zinc-blende cadmium sulfide | GW (G0W0@PBEsol) | theoretical minimum direct band gap: 1.888 eV; vs observed: band gap = 2.42 eV (sphalerite, 298 K)
trigonal NbPt₂S₂Te₄ (space group P3m1), (0001) biaxial strain, ε = -1% | PBE+D3(BJ) | a-axis length: 3.757 Å | unit-cell parameter c: 16.50 Å | mass per unit volume: 8.705 g/cm^3 | mean nearest-neighbour (NN) spacing: 2.601 Å | smallest first-neighbour distance of sulfur: 2.473 Å | maximum distance from S to its first-shell neighbors: 2.527 Å
rhombohedral Ca₃ScNiO₆ (space group R3̄c) | PBE+U | ΔE_f: -2.93 eV atom⁻¹
trigonal Fe₅CoSe₆ (space group P3̄m1), uniaxial [112̄0] strain of +1.5%, laterally clamped | DFT (r2SCAN) (remark: doubtful: the cells may be in different spin or electronic states, so their differences needn't come from the stated change) | net magnetization: 1.39 μB per atom
MgMnB3O7 (space group Cmme) | DFT (r2SCAN) | net magnetization: 0.33 μB per atom
tetragonal CdMnTe₂ (space group P4/mmm) | DFT (PBE) (remark: not the ground state) | mass per unit volume: 6.540 g/cm^3 | mean nearest-neighbour (NN) spacing: 2.986 Å | a-axis length: 4.222 Å | unit-cell parameter c: 6.018 Å | minimum Cd–neighbor distance d_min: 2.986 Å
monoclinic LaLuF₆ (space group P2/m) | optB88-vdW | ΔE_f: -4.29 eV atom⁻¹
tetragonal MgCu₂O₄ (space group I4₁/a), at 6 gigapascals | DFT (PBE) | orientationally averaged effective hole mass (harmonic average): 2.850 m_0
hexagonal NaEuSn (space group P6₃mc) | PBE+U | ΔE_f: -0.34 eV atom⁻¹
cubic nickel diarsenide (space group Pa3̄), at the lattice parameters of PtAs₂ | DFT (PBE) | mean density of states in a window of roughly ±0.4 eV centred on E_F: 0.414 states/eV per atom
orthorhombic ordered Hf₀.₂₅Ti₀.₅Zr₀.₂₅O₂ (space group Pmmm) | DFT (PBEsol) | volume: 11.5 Å3/atom
tetragonal ordered Hf₀.₂₅Zr₀.₅Ti₀.₂₅O₂ (space group I4̄2m), uniaxial strain ∥ [100]: +3% | WC | theoretical minimum direct band gap: 3.461 eV